Computed values

Task: estimate the PBEsol ΔSCF on r2SCAN+rVV10 geometries result for a C atom (in C2H5; bonded to 3 H and C) of reacted AlEt3 (split into C4H10AlF (with F from the slab, on F) and C2H5 (on Si)) on β-Si$_{3}$N$_{4}$(0001) carrying 6.0 F nm⁻² and 6.0 NH nm⁻² (surface coverage 0.67 nm⁻²) (remark: its lab check passed, but had no case like this; other products may be lower).
Answer: E$_{B}$(C 1s) (adsorbate-free surface E$_{vac}$ = 0, calibrated to one experimental line) 290.21 eV

Task: estimate the r2SCAN ΔSCF on r2SCAN+rVV10 geometries result for a C atom (bonded to H, C and N; one of 2 alike) of intact adsorbed pyridine on bare Si(111), with adatoms and rest atoms (2×2) (coverage 0.65 per nm²) (remark: the real surface's full reconstruction is left out; less sure, as electrons probably drifted into a level that the hole pulls down).
Answer: E$_{B}$(C 1s) (adsorbate-free surface E$_{vac}$ = 0, calibrated to one experimental line) 289.64 eV

Task: estimate the HSE06 ΔSCF on r2SCAN+rVV10 geometries result for a C atom (in C2H6Ga; bonded to 3 H and Ga; one of 2 alike) of reacted GaMe3 (split into C2H6ClGa (with Cl from the slab, with no bond to the surface) and CH3 (on Si)) on SiO$_{2}$(101) (α-cristobalite, 4.9 Cl nm⁻²) (surface coverage 0.61 nm⁻²) (remark: its lab check passed, but had no case like this; other products may be lower).
Answer: E$_{B}$(C 1s) (adsorbate-free surface E$_{vac}$ = 0, calibrated to one experimental line) 289.55 eV

Task: estimate the RPBE ΔSCF on r2SCAN+rVV10 geometries result for a C atom (bonded to H and 2 C, and to 2 Ru of the surface) of intact adsorbed ZrCp(NMe2)3 on bare Ru(0001) slab (surface coverage 0.99 nm⁻²) (remark: its lab check passed, but had no case like this; partly dissociated, with a bond stretched by over 18%).
Answer: C 1s core-level binding energy relative to E$_{F}$ (calibrated against one experimental peak) 284.37 eV

Q: What does r2SCAN ΔSCF on r2SCAN+rVV10 geometries give for a C atom (in C12H31MoN4; bonded to 3 H and C; one of 6 alike) of reacted Mo(NtBu)2(NMe2)2 (turned into C12H31MoN4 (with H from the slab, on O)) on amorphous Al$_{2}$O$_{3}$ with 7.2 OH groups/nm² (surface coverage 0.45 nm⁻²) (remark: its lab check passed, but had no case like this; one small patch, and a learned potential made the glass; the surface is metastable, as it has a lower form; other products may be lower)?
A: The E$_{B}$(C 1s) (adsorbate-free surface E$_{vac}$ = 0, calibrated to one experimental line) is 290.40 eV.

Task: estimate the PBEsol ΔSCF on r2SCAN+rVV10 geometries result for a C atom (in C5HF6O2; bonded to H and 2 C) of reacted hexafluoroacetylacetone (enol) (split into C5HF6O2 (on In) and H (on O)) on In$_{2}$O$_{3}$(111) (bixbyite, fluorinated, bridging F at 3.4 nm⁻²) (surface coverage 0.56 nm⁻²) (remark: its lab check passed, but had no case like this; other products may be lower).
Answer: E$_{B}$(C 1s) (adsorbate-free surface E$_{vac}$ = 0, calibrated to one experimental line) 290.42 eV

Q: What does HSE06 ΔSCF on r2SCAN+rVV10 geometries give for a C atom (bonded to 3 H and C; 4.4 Å above the adsorbate-free surface's top heavy atom) of intact adsorbed acetylacetone (enol) on hydroxylated monoclinic HfO$_{2}$(001) surface (7.6 bridging OH/nm²) (surface coverage 0.95 nm⁻²) (remark: its lab check passed, but had no case like this; at best metastable, as a reacted form is lower)?
A: The E$_{B}$(C 1s) (adsorbate-free surface E$_{vac}$ = 0, calibrated to one experimental line) is 291.02 eV.

Task: estimate the PBEsol ΔSCF on r2SCAN+rVV10 geometries result for a C atom (bonded to O and 2 C, and to N of the surface) of intact adsorbed acetylacetone (enol) on clean GaN(10-10) (surface coverage 1.01 nm⁻²) (remark: its lab check passed, but had no case like this; at best metastable, as a reacted form is lower).
Answer: E$_{B}$(C 1s) (adsorbate-free surface E$_{vac}$ = 0, calibrated to one experimental line) 292.28 eV

Q: What does r2SCAN ΔSCF on r2SCAN+rVV10 geometries give for a C atom (in C3H9Si; bonded to 3 H and Si; one of 3 alike) of the adsorbed product of the step SiHMe3 → SiMe3* + H* on bare Al(111) slab (surface coverage 0.91 nm⁻²) (remark: its lab check passed, but had no case like this; the product may have lower forms)?
A: The C 1s core-level binding energy relative to E$_{F}$ (calibrated against one experimental peak) is 283.99 eV.